First-principles data

Within rev-vdW-DF2, acac adsorbed on Si-terminated CoSi2(111) (acac: acetylacetonate) (remark: this method missed its lab check) is found to have a formation energy E_f with respect to gaseous CH4, H2O and H2 of 4.35 eV.
Within transition-state theory on rev-vdW-DF2//r²SCAN+rVV10, the reaction HfCp2Me2 → Hf(C5H5)2Me* + Me* (HfCp2Me2 = bis(cyclopentadienyl)dimethylhafnium) on amorphous Al2O3 with 7.2 OH per 100 Å² of surface (1.11 nm² slab cell, gas phase at 10 Pa) (remark: this method missed its lab check on sticking probabilities; includes a surface proton's move; one patch of a glass that a learned potential made; other bonds change too; the slab has a lower form; with estimated vibrations) is found to have a log10(k/s⁻¹) from the adsorbed state at 250 °C of 1.9.
Within transition-state theory on r²SCAN+rVV10, (3-aminopropyl)triethoxysilane adsorbed on methyl-terminated amorphous SiO2 with residual OH (2.8 Si-CH3 and 1.4 OH per nm²), a model of SiOCH (1.45 nm² slab cell, gas phase at 10 Pa) (remark: not checked against measurements; one patch of a glass that a learned potential made; the slab may have a lower form) is found to have a log10 of the fractional coverage of physisorbed or chemisorbed intact molecules in equilibrium with the gas at 250 °C, not counting reactions of -4.2.
monoclinic HfO2 (P21/c) alloyed with Ti at 6.25% of the metal sites (Hf30Ti2O64 SQS supercell, one configuration, matched to the polar phase's (001) plane at +2% biaxial strain, own lowest-energy orientation) was studied in r2SCAN (remark: not checked against measurements), where its short lattice constant of the pseudocubic cell equals 5.109 Å, its pseudocubic lattice parameter bpc, with apc ≤ bpc ≤ cpc equals 5.111 Å and its long-axis lattice parameter of the pseudocubic cell equals 5.347 Å.
Within r²SCAN-D4//ωB97X-D3(BJ), the gas-phase dissociative electron attachment e⁻ + PhNHMe → Ph⁻ + NHMe (parent molecule: N-methylaniline) (remark: not checked against measurements) is found to have a 0 K thermochemical limit for the reaction of 3.12 eV.
Within r²SCAN-D4/SMD//B3LYP-D4, aqueous germanium–germanium bond oxidation in the Ge(GeH3)2(OH)–GeH3 cluster model of Ge with HO2⁻ as the oxidant (3 extra explicit waters, c(etchant) = 1 mol/L, oxidation in one step) (remark: this method missed its lab check) is found to have a Gibbs free energy of the reactant complex relative to the separated reactants at 25 °C of -2.1 kJ mol⁻¹, a Gibbs energy of the transition state relative to the separated reactants (2 Ge-O bonds form, Ge-Ge breaks, O-O breaks and H transfer, 25 °C) of 37.1 kJ/mol and a relative Gibbs energy of the post-reaction complex (25 °C, separated reactants as zero) of -348.5 kJ mol⁻¹.
the Br-loss channel forming MoOBr3⁻ in DEA to gaseous MoOBr4 was studied in ωB97M-V//ωB97X-D3(BJ) (remark: not checked against measurements; unsure, as CCSD(T) disagrees), where its 0 K thermochemical limit for the reaction equals -2.34 eV.
Within binary-encounter-Bethe (BEB) theory on Hartree-Fock orbitals with an ωB97M-V threshold, gaseous B(NMe2)2 (name: bis(dimethylamido)boron) (remark: not checked against measurements) is found to have a total ionisation cross section σ_ion for 8 eV electrons of 0.295 Å², a total ionisation cross section σ_ion for 10 eV electrons of 0.699 Å², a total ionisation cross section σ_ion for 12 eV electrons of 1.37 Å², a total ionisation cross section σ_ion for 15 eV electrons of 2.59 Å², a total ionisation cross section σ_ion for 20 eV electrons of 6.05 Å² and a total ionisation cross section σ_ion for 30 eV electrons of 11.5 Å².
Within r2SCAN, a W atom (bonded to 3 O at 2.04 to 2.14 Å and 5 W at 2.65 to 3.12 Å; in the electrode's outer plane) in a stack of W(110)/a-Al2O3/W(110) MIM structure with 6.2 added oxygen atoms per nm² (remark: one small model of the interface; the stack has a lower, rebuilt form) is found to have a Bader partial charge q of tungsten (ground state) of 0.86 e.
The reaction O(surface) + 2 HF(g) → 2 F(surface) + H2O(g) on initially bare monoclinic ZrO2(-111), after replacing 1.5 O per nm² by 2 F each (1.33 nm² cell) was studied in RPBE//r²SCAN+rVV10 (remark: not checked against measurements), where its integral reaction energy at this coverage, averaged from zero coverage equals -1.82 eV and its mean reaction energy between 0.8 nm⁻² and this coverage equals -1.76 eV.
the Ti adatom defect in free-standing monolayer MoS2 (2H phase) was studied in r²SCAN+rVV10 (remark: not checked against measurements), where its binding energy of the free neutral atom to the sheet (positive if bound) equals 3.07 eV.
Within B2GP-PLYP-D3(BJ)//ωB97X-D3(BJ), gaseous Sb(NMe2)2 (name: bis(dimethylamido)antimony) (remark: not checked against measurements) is found to have a vertical ionization potential of 6.21 eV, an adiabatic ionization potential of 5.88 eV, an EA_vert of 0.55 eV, an EA_ad of 1.04 eV and a VDE of the anion of 1.27 eV.